Simulation summary

crystal; symmetry; method; result
Ca3 Co2 O6; R3̄c; r²SCAN, harmonic; "softest optical mode frequency at the Γ point (r2SCAN, negative for an unstable mode) 78 cm^-1; highest q = 0 phonon frequency from the analytic part of the r2SCAN dynamical matrix 657 cm^-1; lowest r2SCAN phonon frequency at zone-boundary points q = G/2 (negative if imaginary) 29 cm^-1; r2SCAN imaginary soft-mode frequency (most negative value, 0 if none) 0 cm^-1; highest frequency in the r²SCAN phonon dispersion 657 cm^-1; phonon DOS centroid (r2SCAN) 332 cm^-1"
O5 Pd2 Y2; P4₂/m; r2SCAN meta-GGA; calculated band gap 1.56 eV